Calculated properties

orthorhombic ordered Cs0.5K0.5AuSe (Amm2, orthorhombic) was studied in GW (G₀W₀@r²SCAN), where its calculated band gap equals 3.1 eV.
Within PBEsol+D3(BJ), orthorhombic Ba3SnO (Imma, orthorhombic) is found to have a calculated band gap of 0.0 eV.
Within r2SCAN meta-GGA, TaNbNi4Al6 (I4/mmm) is found to have a calculated band gap of 0.0 eV.
Within GGA-PBEsol, hexagonal BeZn2STe2 (P63mc, hexagonal) (-3% (11-20) biaxial strain) is found to have a calculated band gap of 0.4 eV.
Within HSE12s, hexagonal Cu2Sb (P63/mmc, hexagonal) is found to have a calculated band gap of 0.0 eV. Experimentally, Cu2Sb (P4/nmm) has a band gap of 0 eV (a metal, no gap).
tetragonal ordered In0.75Ga0.25Bi (I-42m, tetragonal) was studied in HSE06 hybrid DFT, where its calculated band gap equals 0.0 eV.
Within r²SCAN0+SOC, trigonal PbPtWO6 (P312, trigonal) is found to have a calculated band gap of 3.6 eV.
rhombohedral TiV2MoO6 (R3, rhombohedral) (-2.4% (11-20) biaxial strain) was studied in r²SCAN+rVV10 (remark: doubtful), where its calculated band gap equals 0.2 eV.
Within HSE06 hybrid DFT, Bi-IV (Cmce) is found to have a calculated band gap of 0.0 eV. Experiment gives Bi (phase not stated) a band gap of 0.8 eV (monolayer, planar honeycomb bonded to SiC(0001), topologically nontrivial gap).
orthorhombic GeSi5 (Imm2, orthorhombic) (uniaxial strain ε = -2.25% along [010]) was studied in HSE06 hybrid DFT, where its calculated band gap equals 0.9 eV.
rhombohedral Sc4PdNi2Cu (R-3m, rhombohedral) (strained +4.5% in shear between [0001] and [1-100]) was studied in DFT-LDA, where its calculated band gap equals 0.0 eV.
Within HSE06 hybrid DFT, orthorhombic MnAu2 (Immm, orthorhombic) is found to have a calculated band gap of 0.0 eV.
orthorhombic TiNiAl2 (Cmcm, orthorhombic) was studied in HISS, where its calculated band gap equals 0.0 eV.
trigonal HfSn2O6 (P-31m, trigonal) was studied in HSE06 hybrid DFT, where its calculated band gap equals 4.9 eV.
Within optB88-vdW, orthorhombic V3Mo2 (Fmmm, orthorhombic) is found to have a calculated band gap of 0.0 eV.
tetragonal CoNi4Al5 (P4/mmm, tetragonal) was studied in HSE06 hybrid DFT, where its calculated band gap equals 0.0 eV.
Within r2SCAN meta-GGA, rhombohedral ordered In0.2Al0.8P0.6As0.4 (R3m, rhombohedral) is found to have a calculated band gap of 1.5 eV.
Within HSE06 hybrid DFT, cubic Cs2LiTlCl6 (Fm-3m, cubic) is found to have a calculated band gap of 2.8 eV.
Within HSE06 hybrid DFT, YScC (P2/m) (+0.8% uniaxial strain along [010]) is found to have a calculated band gap of 0.0 eV.
triclinic MgZnCdO3 (P1, triclinic) was studied in DD-r²SCANH, where its calculated band gap equals 3.1 eV.
orthorhombic NaSnCl3 (Cmc21, orthorhombic) (keeping the NaSnBr3 lattice) was studied in HSE06 hybrid DFT, where its calculated band gap equals 3.4 eV.
orthorhombic MnFePt2Ni4 (C222, orthorhombic) was studied in HSE06 hybrid DFT, where its calculated band gap equals 0.0 eV.
Within HSE06 hybrid DFT, cubic InB3N4 (P-43m, cubic) is found to have a calculated band gap of 4.6 eV.
trigonal ScMn3Pb2 (P-3m1, trigonal) was studied in DFT-LDA (remark: not the ground state), where its calculated band gap equals 0.0 eV.